Simulation summary

RhPtAg (No. 129), Ni-on-Pt substitution, 25% Ni
functional: WC
density of states within about 0.4 eV of the Fermi energy: 1.041 states/eV per atom

MnCu$_{2}$Ge (No. 63)
functional: DFT (LDA)
density of states within about 0.4 eV of the Fermi energy: 0.534 states/eV per atom
degree of spin polarisation around E$_{F}$: -15.53 %
maximum atom-resolved spin moment: 2.930 μB

TaPd$_{3}$ (No. 194)
functional: DFT-PBEsol
density of states within about 0.4 eV of the Fermi energy: 0.458 states/eV per atom
shear modulus (VRH average): 98.84 GPa
E$_{Hill}$: 260.3 GPa
elastic stiffness constant C$_{11}$: 408.1 GPa
elastic stiffness constant C$_{12}$: 167.2 GPa
elastic stiffness constant C$_{13}$: 144.7 GPa

ZrSnS$_{4}$ (No. 31), 2D sheet, 2 layers
functional: r²SCAN+rVV10
electron band mass: 0.34 mₑ

Cs$_{2}$PdH$_{2}$ (No. 139), Rb-on-Cs substitution, 1 in 10
functional: SCAN+rVV10
theoretical largest energy gap near the Fermi level: 1.543 eV
theoretical E$_{gap}$ (HOMO-LUMO): 1.543 eV

Rb$_{2}$CdO$_{2}$(010) surface (No. 60), 9.5 Å film
functional: HSEsol
conduction band minimum below the vacuum level: 1.72 eV

Ag3AsS4 (Pmn21), (100) surface, 7.7 Å film
functional: DFT (LDA)
E$_{vac}$ − E$_{VBM}$: 6.05 eV

MoSi2-type Au$_{2}$Al, Sn-on-Al substitution, 1 in 16
functional: DFT-PBEsol
substitution energy E$_{sub}$: 1.15 eV

BaZnGe (P63/mmc), (11-20) surface, 6.6 Å film
functional: DFT-r2SCAN
surface energy: 0.84 J m⁻²

TiNbWCo9 (Amm2)
functional: DFT (LDA)
density of states within about 0.4 eV of the Fermi energy: 1.112 states/eV per atom

IrAsTe(001) surface (No. 198), 9.2 Å film
functional: r²SCAN+rVV10
surface energy: 1.40 J m⁻²

Ti$_{4}$InGeN$_{2}$ (No. 187)
functional: DFT-PBEsol
bulk modulus K: 166 GPa

monoclinic disilver carbonate, Se-on-C substitution, 1 in 6
functional: DFT (LDA)
remark: doubtful: it includes the strain energy of another functional's geometry
substitution energy E$_{sub}$: 2.60 eV

HfZr2NbN4 (R3m), (11-20) surface, 4.8 Å film
functional: DFT-HSE06
remark: doubtful: it includes the strain energy of another functional's geometry
surface energy: 2.78 J m⁻²

In2GaP2Sb (Imm2), (010) surface, 12.5 Å film
functional: vdW-DF-C09
theoretical lowest direct band-gap energy E$_{dir}$: 0.788 eV

Ge$_{2}$Sb$_{4}$STe$_{7}$ (No. 8), neutral Te-site vacancy (site 3 of 7), 42-atom cell, from the pure elements
functional: r²SCAN+rVV10
remark: doubtful: it includes the strain energy of another functional's geometry
formation energy: 1.28 eV

MnFe$_{2}$CoNi$_{2}$(110) surface (No. 99), 5.2 Å film
functional: MEAM (force field)
surface energy: 2.02 J m⁻²

Sr$_{3}$RuFe$_{2}$O$_{9}$ (No. 164), Mn-on-Fe substitution, 1 in 6
functional: DFT-r2SCAN
unit-cell parameter a: 5.495 Å
unit cell dimension c: 6.742 Å
average distance from the impurity site to the 6 nearest atoms: 1.911 Å
volumetric strain based on volume per atom: 0.021 %

La$_{2}$PtPdP$_{2}$ (No. 187)
functional: rev-vdW-DF2
density of states within about 0.4 eV of the Fermi energy: 0.382 states/eV per atom

Ba2Cu2Cr2TeS5 (Pm)
functional: DFT-r2SCAN
remark: doubtful
orientationally averaged effective hole mass (harmonic average): 1.042 mₑ

In3Ga2Te5 (C2/m), neutral Te-on-In antisite (site 2 of 2), 30-atom cell
functional: DFT-PBEsol
density of states within about 0.4 eV of the Fermi energy: 0.427 states/eV per atom

SrPd$_{2}$GeP (No. 107)
functional: rev-vdW-DF2
density of states within about 0.4 eV of the Fermi energy: 0.494 states/eV per atom

PdNiP(100) surface (No. 129), 3.6 Å film
functional: DFT-r2SCAN
density of states within about 0.2 eV of the Fermi energy: 0.586 states/eV per atom

HfMn$_{5}$O$_{6}$ (No. 174)
functional: SOGGA11
remark: not the ground state
E$_{form}$: -1.28 eV atom⁻¹

NiSi2 (Fm-3m), Cr substituting for Ni, 1 in 16
functional: DFT-PBEsol
remark: doubtful
density of states within about 0.4 eV of the Fermi energy: 0.312 states/eV per atom

SnGe$_{6}$Se$_{2}$S$_{3}$Te$_{2}$ (No. 44)
functional: PET-OMat-S (machine-learned potential)
remark: doubtful: the cell and its end members may not have kept one structure
energy of mixing ΔE$_{mix}$ (reference states: SnGe$_{6}$Se$_{5}$Te$_{2}$ and SnGe$_{6}$S$_{5}$Te$_{2}$, both in space group Imm2): 5.475 meV per atom

B7N4P3 (Cm), sheet, 2 layers
functional: HISS
remark: doubtful
conduction band minimum below the vacuum level: 2.99 eV

La$_{3}$Fe$_{2}$B$_{2}$N$_{3}$ (No. 139)
functional: DFT-r2SCAN
unit-cell parameter a: 3.670 Å
unit cell dimension c: 21.43 Å
density ρ: 6.812 g/cm³
mean distance to the closest neighbouring atom: 2.068 Å
shortest nearest-neighbor distance: 1.443 Å

Ti$_{3}$In$_{2}$, (10$\bar{1}$1)-oriented film, about 8 Å thick ({411} on the underlying cubic axes)
functional: DFT-r2SCAN
net magnetization: 0.65 μB per atom

ScIn$_{2}$Ga$_{2}$N$_{5}$ (No. 8), neutral In-on-Ga antisite defect (site 2 of 2), 30-atom cell
functional: DD-r²SCANH
theoretical largest energy gap near the Fermi level: 2.402 eV
theoretical E$_{gap}$ (HOMO-LUMO): 2.402 eV

Ru$_{2}$NiB$_{2}$ (No. 127), Pt-on-Ni substitution, 1 in 8
functional: DFT-HSE06
remark: doubtful: it includes the strain energy of another functional's geometry
substitution energy E$_{sub}$: 0.75 eV

chromous bromide(001) surface (No. 136), 9.4 Å film
functional: DFT-PBEsol
workfunction: 4.69 eV